Calculated properties

Ca₆IrAg₅(010) surface in Cmmm (7.6 Å film) was studied in r²SCAN+D3(BJ)-ATM, where its surface energy σ equals 0.77 J/m2.
Within HSEsol, Co₂Cu₂Al(101̄1) surface in R3̄m (4.4 Å film) (remark: doubtful: it includes the strain energy of another functional's geometry) is found to have a surface energy σ of 0.72 J/m2.